When Ag3 Al2 Ca1 in Cmmm, No. 65 is calculated with r²SCAN, the field gradient Vzz (Ca) is 1.82 ×10²¹ V/m², the field gradient's asymmetry (Ca) is 0.44, the quadrupole coupling size (Ca) is 1.80 MHz, the highest NQR line (Ca) is 0.378 MHz, the field gradient Vzz (Al) is 1.06 ×10²¹ V/m² and the field gradient's asymmetry (Al) is 0.77.

When Ba1 N3 V1 in P21/m, No. 11 is calculated with r²SCAN, the field gradient Vzz (Ba) is 2.16 ×10²¹ V/m², the field gradient's asymmetry (Ba) is 0.42, the quadrupole coupling size (Ba) is 12.3 MHz, the highest NQR line (Ba) is 6.33 MHz, the field gradient Vzz (V) is -0.90 ×10²¹ V/m² and the field gradient's asymmetry (V) is 0.54.

We ran r²SCAN on Ag2 Hf3 in I4/mmm, No. 139 and found that its field gradient Vzz (Ag) is -5.06 ×10²¹ V/m² and its field gradient's asymmetry (Ag) is 0.00.

When As1 C2 S1 Ti4 in P-6m2, No. 187 is calculated with r²SCAN, the field gradient Vzz (C) is 0.28 ×10²¹ V/m², the field gradient's asymmetry (C) is 0.00, the field gradient Vzz (As) is -9.50 ×10²¹ V/m², the field gradient's asymmetry (As) is 0.00, the quadrupole coupling size (As) is 71.5 MHz and the highest NQR line (As) is 35.7 MHz.